DFT results

* Ir36Zn21Al12Si3H (Cm), spin polarisation off: r2SCAN density ρ 14.93 g cm⁻³, cohesive energy 5.32 eV per atom, density of states at the Fermi level 0.209 per eV per atom
* SrWN2 (P63/mmc): r2SCAN density ρ 10.12 g cm⁻³, decomposition energy ΔE_d (compound minus competing phases) 184 meV per atom, cohesive energy 5.62 eV per atom
* Nb4Ni14PbSb2 (I4/mmm): r2SCAN density ρ 9.00 g cm⁻³, decomposition energy ΔE_d (compound minus competing phases) 60 meV per atom, cohesive energy 4.91 eV per atom, density of states at the Fermi level 0.51 per eV per atom
* YNi2 (P6/mmm): r2SCAN density ρ 6.69 g cm⁻³, decomposition energy ΔE_d (compound minus competing phases) 28 meV per atom, cohesive energy 4.82 eV per atom, density of states at the Fermi level 0.35 per eV per atom
* CuGaAl2As2S2 (P-4m2): r2SCAN density ρ 4.07 g cm⁻³, decomposition energy ΔE_d (compound minus competing phases) 39 meV per atom, cohesive energy 3.91 eV per atom
* Ba2Pb2As2O (R-3m): vdW-DF3-opt2 density ρ 7.08 g cm⁻³, decomposition energy ΔE_d (compound minus competing phases) 49 meV per atom
* Si3N4 (C2/m): r2SCAN density ρ 3.06 g cm⁻³, decomposition energy ΔE_d (compound minus competing phases) 131 meV per atom, cohesive energy 5.89 eV per atom; vs experiment: Si3N4 (hexagonal): cohesive energy 5.93 eV per atom (atomization energy from thermochemical data at 298 K); Si3N4 (phase not stated): density 3.1 g/cm³ (bulk)
* BaAu2SnSe4 (C2221): r2SCAN density ρ 6.87 g cm⁻³, decomposition energy ΔE_d (compound minus competing phases) -32 meV per atom, cohesive energy 3.63 eV per atom
* NiAs-type NiSb: r2SCAN density ρ 8.74 g cm⁻³, decomposition energy ΔE_d (compound minus competing phases) -75 meV per atom, cohesive energy 3.83 eV per atom, density of states at the Fermi level 0.43 per eV per atom; vs experiment: density 8.23 g/cm³ (breithauptite, specific gravity)
* Ag6Ge2SiS9 (Cc): r²SCAN+rVV10 density ρ 4.94 g cm⁻³, decomposition energy ΔE_d (compound minus competing phases) 1 meV per atom, cohesive energy 3.66 eV per atom
* Pt2SnGe (Pmmn): r2SCAN density ρ 12.94 g cm⁻³, decomposition energy ΔE_d (compound minus competing phases) 18 meV per atom, cohesive energy 5.15 eV per atom, density of states at the Fermi level 0.33 per eV per atom
* Fe3Co3B2Sb (P42/mcm): PBEsol density ρ 8.13 g cm⁻³, decomposition energy ΔE_d (compound minus competing phases) 118 meV per atom, density of states at the Fermi level 0.80 per eV per atom